Computed values

TaGe2Sb (11-20) surface (R3m), 3.7 Å thick film by PW91 (remark: doubtful: it includes the strain energy of another functional's geometry) => surface energy per unit area 0.7 J/m2
anatase iridium oxide (110) surface (I41/amd), 4.1 Å thick film by DFT-LDA (remark: doubtful: it includes the strain energy of another functional's geometry) => surface energy per unit area 2.3 J/m2
FeSi-type RuSi (P213), (001) surface, 9.3 Å film by GGA-PBE (remark: doubtful: it includes the strain energy of another functional's geometry) => surface energy per unit area 2.1 J/m2
Cs2YAgF6 (Fm-3m), (110) surface, 13.3 Å film by rev-vdW-DF2 (remark: doubtful: it includes the strain energy of another functional's geometry) => surface energy per unit area 0.4 J/m2
rock salt hafnium carbide (001) surface (Fm-3m), 9.3 Å thick film by GGA-PBE => surface energy per unit area 1.7 J/m2 [lab value: HfC (phase not stated): mean surface energy = 1.825 J/m² (1773 K, multiphase equilibrium)]
HfZrTiN3 (010) surface (Imm2), 8.9 Å thick film by GGA-PBEsol => surface energy per unit area 1.6 J/m2
HfTiN2 (110) surface (P4/mmm), 6.6 Å thick film by PET-OMat-S (machine-learned potential) => surface energy per unit area 1.1 J/m2
TaMoN2 (10-10) surface (P-3m1), 7.4 Å thick film by SevenNet-0 (machine-learned potential) => surface energy per unit area 1.2 J/m2
magnesium oxide (MgO), (001)-oriented surface, 8.4 Å thick film by GGA-PBE (remark: doubtful: it includes the strain energy of another functional's geometry) => surface energy per unit area 0.8 J/m2 [lab value: surface energy = 1.2 J/m² ((001) face, extrapolated to 0 K)]
ZrTaSi4 (110) surface (F222), 8.5 Å thick film by PET-OMat-S (machine-learned potential) => surface energy per unit area 2.1 J/m2
α-cristobalite SiO2 (P41212), (100) surface, 5.0 Å film by GGA-PBEsol => surface energy per unit area 0.7 J/m2 [lab value: SiO2 (phase not stated): mean surface energy = 0.287 J/m²]
TaPbSe2 (11-20) surface (P-6m2), 5.1 Å thick film by GGA-PBEsol => surface energy per unit area 1.0 J/m2
monoclinic GaAlO3 (100) surface, 11.5 Å thick film by GGA-PBE (remark: doubtful: it includes the strain energy of another functional's geometry) => surface energy per unit area 0.5 J/m2
ilmenite-type MgSnO3 (R-3), (0001) surface, 4.7 Å film by SevenNet-l3i5 (machine-learned potential) => surface energy per unit area 0.8 J/m2
TiVGe2Si2 (110) surface (F222), 6.2 Å thick film by GGA-PBEsol => surface energy per unit area 1.9 J/m2
MgZnSe2 (10-10) surface (R-3m), 5.5 Å thick film by MACE-MPA-0 (machine-learned potential) => surface energy per unit area 0.3 J/m2
ScInN2 (P4/mmm), (110) surface, 4.5 Å film by GGA-PBEsol => surface energy per unit area 1.0 J/m2
alpha-copper metavanadate (100) surface (P-1), 6.7 Å thick film by vdW-DF-C09 (remark: doubtful: it includes the strain energy of another functional's geometry) => surface energy per unit area 0.8 J/m2
GaAlPSb (R3m), (11-20) surface, 8.3 Å film by WC (remark: doubtful: it includes the strain energy of another functional's geometry) => surface energy per unit area 0.6 J/m2
TaVC2 (11-20) surface (R-3m), 7.7 Å thick film by GGA-PBE => surface energy per unit area 3.2 J/m2
ScGaN2 (P3m1), (11-20) surface, 8.4 Å film by PET-OMAD-S+D3(BJ) (machine-learned potential) => surface energy per unit area 1.8 J/m2
hcp gadolinium (0001) surface, 5.8 Å thick film by r²SCAN (remark: doubtful: it includes the strain energy of another functional's geometry) => surface energy per unit area 0.9 J/m2
AlCu (11-20) surface (P-6m2), 5.5 Å thick film by GGA-PBEsol => surface energy per unit area 1.3 J/m2
calcium hydride fluoride (CaHF) (F-43m), (110)-oriented surface, 5.8 Å thick film by GGA-PBEsol (remark: doubtful: it includes the strain energy of another functional's geometry) => surface energy per unit area 0.6 J/m2
AlVC2 (R3m), (11-20) surface, 9.8 Å film by r²SCAN (remark: doubtful: it includes the strain energy of another functional's geometry) => surface energy per unit area 2.2 J/m2
tungsten dinitride (WN2) (P63/mmc), (11-20)-oriented surface, 8.8 Å thick film by GGA-PBE => surface energy per unit area 3.3 J/m2
PdNiSi2 (100) surface (P21), 4.5 Å thick film by GGA-PBE => surface energy per unit area 0.8 J/m2
WC-type tantalum carbide (11-20) surface (P-6m2), 6.0 Å thick film by GGA-PBE (remark: doubtful: it includes the strain energy of another functional's geometry) => surface energy per unit area 2.6 J/m2 [lab value: TaC (phase not stated): mean surface energy = 1.29 J/m² (1373 K)]
Rh (Fm-3m), (311) surface, 6.8 Å film by MEAM (force field) => surface energy per unit area 2.9 J/m2
SrGeTeS6 (11-20) surface (P312), 6.3 Å thick film by SevenNet-0 (machine-learned potential) (remark: doubtful: the cells may differ in a second way, such as a distortion that only some of them made, so their differences needn't come from the stated change) => surface energy per unit area -0.2 J/m2
In2GaSb3 (100) surface (I-4m2), 9.0 Å thick film by PBEsol+D3(BJ) (remark: doubtful: it includes the strain energy of another functional's geometry) => surface energy per unit area 0.7 J/m2
Ti2Cu (100) surface (I4/mmm), 5.8 Å thick film by PET-OMat-S (machine-learned potential) => surface energy per unit area 2.0 J/m2